First-principles data

When NiAs-type NbS (+3% biaxial strain in the (10-10) plane) is calculated with r2SCAN meta-GGA, the density of states within about 0.2 eV of the Fermi energy is 0.672 states/eV per atom, the average Fermi velocity is 5.281 10⁵ m/s, the total energy per atom referenced to zero strain is 24.19 meV atom⁻¹ and the average in-plane stress (tensile positive) is 8.360 GPa.
We ran HSE12s on Zr$_2$ZnN (space group R-3m) and found that its density of states within about 0.2 eV of the Fermi energy is 0.375 states/eV per atom and its average Fermi velocity is 4.919 10⁵ m/s.
We ran HSE06 hybrid DFT on Ti$_2$Ag$_2$NiCuZn$_2$ (space group P-4m2) and found that its density of states within about 0.2 eV of the Fermi energy is 0.512 states/eV per atom.
When CuZrSe$_2$ (space group P-3m1) is calculated with optB88-vdW, the density of states within about 0.2 eV of the Fermi energy is 0.454 states/eV per atom and the average Fermi velocity is 4.846 10⁵ m/s.
We ran r²SCAN+SOC on V5Al (space group Cmmm) and found that its density of states within about 0.2 eV of the Fermi energy is 0.887 states/eV per atom.
When Y$_2$VAu$_3$ (space group R-3m) is calculated with DFT-LDA, the density of states within about 0.2 eV of the Fermi energy is 1.194 states/eV per atom, the near-E$_F$ spin polarization is 18.19 % and the largest single-site spin moment (m$_{max}$) is 2.569 Bohr magnetons.
When Co$_8$N (space group Fm-3m) (+3% shear strain between [001] and [110]) is calculated with r2SCAN meta-GGA, the density of states within about 0.2 eV of the Fermi energy is 0.765 states/eV per atom, the near-E$_F$ spin polarization is -68.14 %, the largest single-site spin moment (m$_{max}$) is 2.092 Bohr magnetons, the total energy per atom referenced to zero strain is 3.532 meV atom⁻¹ and the τ is 3.689 GPa.
When PdNiP (space group P-62m) is calculated with LDA+SOC, the density of states within about 0.2 eV of the Fermi energy is 0.645 states/eV per atom.